Crystal; Theory; Remark; Result
a-HfO2 with a largely disordered HfV metal gate, with 4.5 O/nm² at the interface; r²SCAN with HSE06 band edges; "a learned potential made the glass; doubtful"; Schottky barrier to the valence band 4.354 eV
Pm-3m BaMoO3(110) on I-42d CuBSe2(101); r²SCAN+rVV10; -; "minimum atom–atom distance between film and substrate 1.32 Å; interfacial dipole -1.19 eV"
Fm-3m LiI(100) deposited on F-43m SiGe(110); r²SCAN+rVV10 with HSE06 band edges; -; "valence band lineup (LiI measured from SiGe) -2.05 eV; conduction band lineup (LiI measured from SiGe) 1.91 eV"
C2/m Ni3Sn4(001)/P-4m2 Si3Ge(110) [diamond structure (100)] junction; r²SCAN+rVV10; this method failed a lab check: work of separation; work of separation (WoS) 1.75 J m⁻²
Pb(001)–fluorite-structured NiSi2(110) interface; r²SCAN+rVV10; -; "interfacial cleavage energy 1.09 J m⁻²; W_adh (upper limit 2 × metal surface energy) 0.93 J m⁻²; wetting angle θ 0 deg; interfacial distance 2.49 Å"
RuAl(110)–TaN-terminated ε-Fe2N-structured Ta2N(−12−11) interface; r²SCAN+rVV10; -; interfacial distance 2.12 Å
P6_3/mmc Na3P(10-10)/F-43m BP(110) junction; r²SCAN+rVV10; -; "work of separation (WoS) 0.79 J m⁻²; minimum atom–atom distance between film and substrate 2.16 Å; interfacial dipole -2.58 eV"
P6_3/mmc Tb(10-10)/F-43m TiNiSn(100) junction; r²SCAN+rVV10; this method failed a lab check: work of separation; work of separation (WoS) 2.98 J m⁻²
CuAu(101)–rhombohedral perovskite-structured LaAlO3(10−10) interface; r²SCAN+rVV10; this method failed a lab check: a work of adhesion's change between two substrates; "interfacial cleavage energy 0.81 J m⁻²; W_adh (upper limit 2 × metal surface energy) 0.81 J m⁻²; wetting angle θ 115 deg"
I4/mcm W2B(101)/F-43m CdTe(110) junction; r²SCAN+rVV10; this method failed a lab check: work of separation; work of separation (WoS) 1.72 J m⁻²
ZrNCl/PbI2 heterobilayer; r²SCAN+rVV10; -; "interlayer binding energy 9.59 meV Å⁻²; interlayer distance 3.529 Å; interfacial dipole -0.03 eV"
GaAs(110)/ScRh interface; r²SCAN; -; interfacial energy σ 0.45 J m⁻²
P6_3mc MoN(10-10)/P-4m2 AlGaAs2(001) [zincblende (100)]; r²SCAN+rVV10 with HSE06 band edges; this method failed a lab check: a barrier's change between two metals on one substrate; "Schottky barrier to the conduction band 0.96 eV; Schottky barrier to the valence band 0.79 eV"
I4mm BaSrTi2O6(100) [perovskite (110)] deposited on Cmc2_1 Bi2SiO5(110); r²SCAN+rVV10 with HSE06 band edges; -; valence band lineup (BaSrTi2O6 measured from Bi2SiO5) -0.62 eV
GaSb/Al0.8125Ga0.1875As0.125Sb0.875 on GaSb(001); HSE06 with spin–orbit coupling; -; "conduction band lineup (Al0.8125Ga0.1875As0.125Sb0.875 measured from GaSb) 0.418 eV; valence band lineup (GaSb measured from Al0.8125Ga0.1875As0.125Sb0.875) 0.418 eV; computed band gap of GaSb 0.589 eV; computed band gap of Al0.8125Ga0.1875As0.125Sb0.875 1.425 eV"
Fm-3m NiSi2(110)/F-43m BP(110); r²SCAN+rVV10 with HSE06 band edges; this method failed a lab check: a barrier's change between two metals on one substrate; "Schottky barrier to the conduction band 1.21 eV; Schottky barrier to the valence band 0.74 eV"
Fd-3m Ti2C(110) on R-3m RbDyS2(10-14); r²SCAN+rVV10; this method failed a lab check: work of separation; work of separation (WoS) 1.40 J m⁻²
single-layer GaSe on a RuO2(110) electrode; r²SCAN+rVV10 with HSE06 band edges; this method failed a lab check: a barrier's change between two contacts, against spectra; "Schottky barrier to the conduction band 2.062 eV; Schottky barrier to the valence band 0.926 eV"
In(101)–scheelite-structured CaMoO4(001) interface; r²SCAN+rVV10 with HSE06 band edges; -; Schottky barrier to the conduction band 0.51 eV
P6/mmm YSi2(10-11)/Pnma IrGe(101) junction; r²SCAN+rVV10; -; "work of separation (WoS) 2.53 J m⁻²; minimum atom–atom distance between film and substrate 2.33 Å; contact potential Vc -0.88 eV"
Fd-3m ZnGa2O4(100) on P63/mmc CuAlO2(10-10); r²SCAN+rVV10 with HSE06 band edges; -; "valence band lineup (ZnGa2O4 measured from CuAlO2) -2.44 eV; conduction band lineup (ZnGa2O4 measured from CuAlO2) -1.52 eV"
P-62m TaN(10-11)/Pm-3m CsPbF3(100) junction; r²SCAN+rVV10; this method failed a lab check: work of separation; work of separation (WoS) 1.25 J m⁻²
Si(111)/CoSi interface, with segregated Be; r²SCAN with HSE06 band edges; this method failed its lab check; "Schottky barrier to the conduction band 0.54 eV; Schottky barrier to the valence band 0.58 eV"
Cmcm ScGe2(010)/I-42m Cu2ZnGeSe4(001) junction; r²SCAN+rVV10; this method failed a lab check: work of separation; work of separation (WoS) 1.44 J m⁻²